Calculated properties

| Compound | Symmetry | Case | Theory | Remark | Result |
|---|---|---|---|---|---|
| trigonal ordered WZrS$_{3.5}$Se$_{0.5}$ | P3m1 | using the W$_{2}$Mo$_{2}$S$_{7}$Se cell parameters | HSE06+D3(BJ) | - | calculated electronic band gap 0.00 eV |
| orthorhombic Na2 Ni3 Se4 | Fmmm | - | r2SCAN+rVV10 | - | volume 19.8 A^3/atom |
| trigonal O6 Ru1 Sr1 Te1 | P312 | - | r2SCAN meta-GGA | doubtful | conduction-band effective mass 2.66 mₑ |
| tetragonal Au1 C1 Cr1 Sc2 | P4/mmm | P = 4 GPa | SevenNet-0 (machine-learned potential) | - | volume 15.8 A^3/atom |
| tetragonal Li4 Pb1 Rh4 Si3 | I4mm | - | PBEsol+DMFT | - | largest long-lived d-shell local moment in the paramagnetic state 0.000 μ_B; maximum equal-time d-shell moment 1.132 μ_B; quasi-particle mass in units of the bare band mass 1.031 |
| hcp Al | P63/mmc | - | rSCAN | - | ab-plane ρ × λ 5.104 10⁻¹⁶ Ω m²; c-axis resistivity scaling figure of merit (ρ$_{0λ}$) 4.543 10⁻¹⁶ Ω m²; total energy with respect to the face-centered cubic phase 45.51 meV per atom |
| cubic Ga1 Nb1 O4 | F$\bar{4}$3m | - | BLYP | doubtful | conduction-band effective mass 1.04 mₑ |
| TaSc2Ru3 | P4/mmm | - | HSE06 hybrid DFT | - | enthalpy of formation -0.84 eV atom⁻¹ |
| rhombohedral Cl6 Cs1 Li2 Rh1 | R$\bar{3}$ | P = 6 GPa | SevenNet-0 (machine-learned potential) | without LO-TO splitting | top zone-centre optical mode 354 cm-1 |
| trigonal C1 Ga1 Ta1 Ti1 | P$\bar{3}$m1 | +3% (0001) biaxial strain | PBEsol+DMFT | - | largest long-lived d-shell local moment in the paramagnetic state 0.074 μ_B; maximum equal-time d-shell moment 1.557 μ_B; quasi-particle mass in units of the bare band mass 1.050 |
| trigonal Ge2 S2 Se1 Sn1 | P3m1 | - | r2SCAN meta-GGA | doubtful: it relaxed to a cell whose proportions differ from the given one's by over 8% | conduction-band effective mass 0.23 mₑ |
| monoclinic Al1 Na1 P2 S6 | C2 | - | rVV10 | - | compression modulus 31 GPa |
| orthorhombic Ag1 Cs2 Nb1 Se4 | Fddd | - | N12 | - | enthalpy of formation -0.90 eV atom⁻¹ |
| MgHg2Zn2Se5 | I-4m2 | - | r2SCAN meta-GGA | - | conduction-band effective mass 0.08 mₑ |
| CaMgAu2 | P4/mmm | - | HISS | - | compression modulus 63 GPa |
| orthorhombic Ge1 Hf1 O4 | Cmmm | - | DD-r2SCANH | - | calculated electronic band gap 4.21 eV |